Crystal	Case	Method	Remark	Result
a-SiO₂ with an OH site density of 4.1 sites/nm²	reaction [C3H8Si]H* + RuO4 → [C3H8Si]ORuO2(OH)* at a full inhibitor layer of (dimethylamino)trimethylsilane (bound by SiMe3(NMe2) + H* → SiC3H9* + C2H7N; 2.8 per nm²), less one molecule per cell,, 1.45 nm² supercell, gas pressure 10 Pa	transition-state theory on optB88-vdW//r²SCAN+rVV10	not checked against measurements; one patch of a glass that a learned potential made; the slab has a lower form; with estimated vibrations	Arrhenius activation energy at 250 °C, relative to the adsorbed state 1.28 eV; log10 of the rate constant from the adsorbed state in s⁻¹ at 250 °C -0.7; log k_b (base 10, backward reaction, s⁻¹) at 250 °C 0.0; log10 of the fraction of impinging molecules that react at 250 °C -12.1
Hf(CH₃NCH₂) adsorbed on HfN(100) exposing both Hf and N atoms	-	r²SCAN+rVV10//rev-vdW-DF2	the same calculation in rev-vdW-DF2 missed its lab check; the program warned about an electronic state	ΔE_form (ref. Hf(s), CH₄(g), NH₃(g), H₂(g)) 2.29 eV
surface reaction SiI₂CH₃_ads → CH₃_ads + SiI₂_ads on tetragonal WSi₂(112), Si termination	-	harmonic transition-state theory on r²SCAN+rVV10//rev-vdW-DF2	the same calculation in rev-vdW-DF2 missed its lab check on barriers; only an estimate, as no saddle converged	200 °C forward rate constant, log10(k/s⁻¹) 1.5; 300 °C forward rate constant, log10(k/s⁻¹) 3.4; 400 °C forward rate constant, log10(k/s⁻¹) 4.8
orthorhombic Pca21 ZrO₂ in which Y atoms clustered next to one another take 12.5% of the metal sites and 3.12% of the O atoms are removed to balance the charge	σ = 0, Zr₂₈Y₄O₆₂ cell, lowest unconstrained +P → −P path found for 32 f.u.	r²SCAN+rVV10	the polar phase is strongly distorted	V_TS per cation 34.44 Å3; computed VBM–CBM gap (at the transition state) 3.90 eV